| Compound | Symmetry | Method | Remark | Result |
|---|---|---|---|---|
| NaLiSr4Co16Al12Si4 | P4/mmm | r2SCAN | - | site magnetic moment (max.) 0.56 Bohr magnetons; volume magnetization μ_0M 0.00 T; Fermi-level spin polarization magnitude 0.00 %; E(lowest non-FM order) − E(FM) -4 meV per magnetic atom |
| LiMo8Ni7O32 | Pm | r2SCAN | - | site magnetic moment (max.) 1.64 Bohr magnetons; volume magnetization μ_0M 0.00 T; E(lowest non-FM order) − E(FM) -4 meV per magnetic atom |
| BaGdFe3B3F | P4/nmm | r2SCAN | the magnetic order is undecided | site magnetic moment (max.) 7.08 Bohr magnetons; volume magnetization μ_0M 0.41 T; Fermi-level spin polarization magnitude 54 %; E(lowest non-FM order) − E(FM) -8 meV per magnetic atom |
| Al7EuInMn3Te16 | P1 | HSE06 | the magnetic order is undecided | site magnetic moment (max.) 6.95 Bohr magnetons; volume magnetization μ_0M 0.15 T; E(lowest non-FM order) − E(FM) -2 meV per magnetic atom |
| Ir3Mn | P6_3/mmc | r2SCAN | - | site magnetic moment (max.) 3.33 Bohr magnetons; volume magnetization μ_0M 0.00 T; Fermi-level spin polarization magnitude 0.00 %; E(lowest non-FM order) − E(FM) -98 meV per magnetic atom |
| AgBa2Ca5O32W8 | P1 | r2SCAN+U+rVV10 | the magnetic order is undecided | site magnetic moment (max.) 0.47 Bohr magnetons; volume magnetization μ_0M 0.02 T; E(lowest non-FM order) − E(FM) 0.0 meV per magnetic atom |
| In4MoNi8Te8 | P6_3/mmc | r2SCAN+rVV10 | - | site magnetic moment (max.) 0.94 Bohr magnetons; volume magnetization μ_0M 0.00 T; Fermi-level spin polarization magnitude 0.00 %; E(lowest non-FM order) − E(FM) -9 meV per magnetic atom |
| NiO5Te2 | C2/c | r2SCAN+U | - | site magnetic moment (max.) 1.70 Bohr magnetons; volume magnetization μ_0M 0.00 T; E(lowest non-FM order) − E(FM) -3 meV per magnetic atom |